Compound & Space group & Case & Functional & Remark & Result \\
\hline
Pt5Ni4(001) surface & C2/m, No. 12 & d_slab = 7.6 Å & mBEEF & - & electronic DOS in a window of about ±0.2 eV centered on the Fermi energy 0.927 states/eV per atom; spin polarisation in the vicinity of the Fermi level -27.19 %; highest spin magnetic moment among all atomic sites 1.092 Bohr magnetons \\
RuWO5 & Pmma & (100) surface, 3.8 Å film & HSE & doubtful & electronic DOS in a window of about ±0.2 eV centered on the Fermi energy 0.329 states/eV per atom \\
Ba6Pt2Au(10-10) surface & P-31m, No. 162 & d_slab = 13.7 Å & HSE & - & electronic DOS in a window of about ±0.2 eV centered on the Fermi energy 0.675 states/eV per atom \\
Co3Zn(11-20) surface & R-3m, No. 166 & d_slab = 6.3 Å & r²SCAN & - & electronic DOS in a window of about ±0.2 eV centered on the Fermi energy 0.651 states/eV per atom; spin polarisation in the vicinity of the Fermi level -46.10 %; highest spin magnetic moment among all atomic sites 2.085 Bohr magnetons \\